* elementary step Ru(acac)2(CO)2(ads) → Ru(acac)(CO)2(ads) + acac(ads) on H-precovered Ru(10-15) (8.9 H/nm²), 1.69 nm² cell, acac: acetylacetonate: harmonic transition-state theory on optB88-vdW//rev-vdW-DF2 (remark: the same calculation in rev-vdW-DF2 missed its lab check on clean surfaces' barriers; the barrier may be too high, as the path starts above the reactants' lowest state; any barrier to entering the layer is left out; DFT didn't follow the whole path; may be too fast, as any rise to the separated fragments isn't counted) log10 of the reaction probability per collision from the gas (300 °C, if the layer doesn't block it) 0.0